Calculated properties

Task: estimate the PBEsol result for the band of the O-H stretch of weakly hydrogen-bonded OH bonded to Si (the lower in wavenumber of 2 such; 2 modes per cell) at the reacting site before the step O-H* + Mo(NMe2)4 → O-Mo(NMe2)3* + HNMe2 on α-cristobalite SiO2(101) with 4.9 single silanols per nm² (1.6 nm² cell).
Answer: mean length of the bonds involved in the stretch 0.985 angstrom

Q: What does r2SCAN+rVV10 give for the reaction C=C + HBr → C(Br)-CH of one molecule with one C=C bond in hydrogenated amorphous carbon (a-C:H) with 36% H (modelled as C96H54) (at one 1.34 Å bond picked for a low transition state, with the attacked C bonded to 3 C, and the double bond's other C to 1 H and 2 C at angles of 119° and 126° to the bond, before the molecule comes) (remark: the glass is a bond-switching model)?
A: The Bader effective charge of the C being attacked is 0.14 e and the Bader charge on the other C of the double bond is -0.26 e.

Task: estimate the LDA result for wz-Zn$_{0.67}$Mg$_{0.33}$O with La and compensating vacancies on 4.17% and 2.08% of the cation lattice sites, respectively (cell and ions relaxed to zero stress, one Zn$_{29}$Mg$_{16}$La$_{2}$O$_{48}$ SQS cell, single ferroelectric domain) (remark: the same calculation in r2SCAN+rVV10 missed its lab check).
Answer: d$_{33}$ 18.5 pm/V, d$_{31}$ -7.9 pm/V, d$_{15}$ -11.6 pm/V and thin-film piezoelectric coefficient d33,f along c, substrate-clamped 9.69 pm/V

Q: What does r2SCAN give for calcium on the gallium site (CaGa) in zinc blende gallium monoarsenide in F$\bar{4}$3m, No. 216 (charge -1, atom: Ga with 4 As at 2.40 to 2.47 Å, 4.1 Å from the defect)?
A: The net Bader charge on Ga in the ground state is 0.67 e and the change in Ga Bader charge relative to the perfect crystal is 0.00 e.

Task: estimate the ωB97M-V/SMD//B3LYP-D4 result for the silicon nitride wet-etch step in which water, aided by H$_{3}$PO$_{4}$, cleaves the Si-N bond of the model cluster SiF$_{3}$-NHSiF$_{3}$ in aqueous solution (with 3 extra explicit water molecules and 1 M etchant, via an associative route other than the lowest route identified) (remark: this method missed its lab check; rough, as a constrained structure stands in for a saddle; ωB97M-V's Si-N barriers are far below those from measured etch rates).
Answer: overall free-energy barrier ΔG‡ (25 °C, largest climb from the reactants or any earlier minimum) 38.1 kJ mol⁻¹

Task: estimate the r2SCAN ΔSCF on r2SCAN+rVV10 geometries result for an F atom (in F5Mo; bonded to Mo; F-Mo 1.85 Å) of reacted MoF6 (split into F5Mo (on Hf and O) and F (on Hf)) on fluorinated (001)-oriented m-HfO$_{2}$ slab with 7.6 bridge-bonded F atoms per nm² (surface coverage 0.95 nm⁻²) (remark: its lab check passed, but had no case like this; one of several forms of this termination; the surface is metastable, as it has a lower form; other products may be lower; less sure, as electrons probably drifted into a level that the hole pulls down).
Answer: F 1s core ionization energy (relative to the vacuum level of the surface with no adsorbate, calibrated using one experimental peak) 690.91 eV

Q: What does r2SCAN (VASP) give for interstitial H at the (3,1) single Shockley stacking fault on the (0001) plane of carborundum (SiC) in P6$_{3}$mc, No. 186 (4H polytype, Zhdanov symbol read towards the Si-terminated face, charge state q = +1) (remark: not checked against measurements; a relaxation didn't converge; uncertain by about 0.005 eV from the potential step across the fault)?
A: The ΔE$_{seg}$, lowest-energy site close to the fault middle, measured from the energetically favoured side of the polar fault, negative when bound is 0.004 eV.

Task: estimate the TASK on r2SCAN geometries result for S-doped GaP (F-43m, 6.25% of P sites substituted, 1.5×10²¹ cm⁻³) (neutral dopants in a periodic supercell, undoped r2SCAN lattice parameters, without SOC) (remark: not checked against measurements).
Answer: v$_{doped}$/v$_{undoped}$ (band velocity at the Fermi surface, supercell folding corrected) 0.98, spectral weight of the unfolded band at the Fermi surface 88 %, S-derived fraction of the band at the Fermi level E$_{F}$ 4.9 % and host band weight on the substitution site before doping (at the Fermi surface) 2.5 %

Q: What does r2SCAN+rVV10 give for the band of the symmetric Mo-N stretch of NH bonded to two Mo and N (mixed with the skeletal bend at NH bonded to two Mo and N; one mode per cell) at the reacting site after the step N2H4 → NHNH2* + H* (N2H4 dissociates at a bond to H) on bare molybdenum (110) substrate (lateral cell size 1.1 nm²) (remark: not checked against measurements; the product may have lower forms)?
A: The infrared intensity per cell for polarization perpendicular to the surface is 0.3 km/mol.

Q: What does B3LYP-D4/C-PCM give for the aqueous cleavage of the Si-Si bond of SiF2-Si on an edge of a ten-atom cage cut from silicon and capped with H, as on a (100) face (a cluster model of silicon) by HF with H3O⁺ (3 further explicit waters, etchant at 1 mol/L, its parts already together, associative path) (remark: this method missed its lab check; B3LYP-D4 and ωB97M-V disagree, so the saddle may be misplaced)?
A: The free energy difference at 25 °C between the two points that fix the ωB97M-V barrier (upper minus lower) is 126.7 kJ mol⁻¹.

Q: What does r2SCAN with HSE06 band edges give for a molybdenum interstitial ($\mathrm{Mo_{i}}$) in ordered In$_{0.25}$Al$_{0.75}$P in P$\bar{4}$3m, No. 215 (chemically ordered alloy) (remark: a lower state may be missing; less sure for a partly filled d or f shell; a charge may not be stable; an unsure finite-size correction; the host's gap may be too narrow)?
A: The (2+/3+) level relative to the valence band maximum is 0.13 eV and the (2+/3+) level's depth below the conduction band minimum is 2.27 eV.

Q: What does HSE06 give for Y on Ge's site next to Y on Ge's site in alpha-quartz GeO2 in P3121 (charge -1, spin 1/2, about C1 symmetry, nucleus: O with 2 Ge at 1.77 to 1.93 Å and 1 Y at 2.37 Å, part of the defect, 2.42 Å from the atom with the most spin) (remark: this charge is never the stable one)?
A: The isotropic ¹⁷O hyperfine constant A$_{iso}$ is -8.29 MHz, the anisotropic ¹⁷O hyperfine coupling constant b (A∥ = a + 2b) is -9.98 MHz, the atomic spin population (Voronoi partitioning) is 0.051 electrons, the s-projected spin magnetization within the atom's PAW sphere is 0.001 electrons and the integrated p spin density inside the atomic PAW sphere is 0.046 electrons.